Computed values

## reduced-density amorphous InGaZnO4 (ρ = 4.75 g cm⁻³), Ga atom (bonded to 4 O at 1.81 to 1.91 Å) (the lower in coupling of 2 such), defect-free, quenched sample 2
HSE06 on r2SCAN geometries results
remark: such values missed their lab check; a learned potential made the glass
gallium-71 quadrupolar coupling C_Q: -14.3 MHz